DFT results

compound  symmetry  theory  remark  result  expt.
FeKS₂  C2  DFT (r2SCAN)  -  largest local moment 3.41 μ_B; net magnetization 0.00 T; energy change from FM to the most stable non-FM ordering -392 meV per magnetic atom  FeKS2 (phase not stated): ordered moment 2.37 μB (single crystal, for Fe, 77 K, neutron diffraction)
AuYRa₂O₆  Fm3̄m  DFT (r2SCAN)  -  net magnetic moment μ 0.00 Bohr magnetons per atom  -
UO₃  Pm3̄n  r2SCAN+U  the magnetic order is undecided  largest local moment 0.98 μ_B; net magnetization 0.00 T; absolute DOS spin polarization at EF 0.0 %; energy change from FM to the most stable non-FM ordering -4 meV per magnetic atom  -
LiBO2  I-42d  diffusion Monte Carlo on cohesion (with LDA's fixed nodes, against r2SCAN)  -  ΔE_coh (DMC − DFT) 0.03 eV per atom  -